When the initial uptake of HfCl4 after the inhibitor (dimethylamino)trimethylsilane (100 Pa; a layer with a one-molecule gap in each cell wherever it stays) on bare Cu(111) versus amorphous Si2N2O with 1.7 NH2, 3.4 OH and 3.4 NH per nm² (at 10 Pa precursor) is calculated with transition-state theory on r2SCAN+rVV10 (no better than guessing on published processes) (remark: this method missed its lab check on sticking probabilities; first steps on ideal surfaces, not a film's selectivity; one patch of a glass that a learned potential made; the limits are for a further step that takes 1 s or no time; the slab has a lower form; this approach missed its lab check on selectivity), the lower bound on log10 of the ratio of uptake rates, Cu(111) to Si2N2O, at 150 °C is -2.7, the lower bound on log10 of the ratio of uptake rates, Cu(111) to Si2N2O, at 250 °C is -4.5, the lower bound on log10 of the ratio of uptake rates, Cu(111) to Si2N2O, at 350 °C is -5.6, the upper bound on log10 of the uptake-rate ratio, Cu(111) to Si2N2O, at 150 °C is 0.3, the upper bound on log10 of the uptake-rate ratio, Cu(111) to Si2N2O, at 250 °C is 1 and the upper bound on log10 of the uptake-rate ratio, Cu(111) to Si2N2O, at 350 °C is 1.6.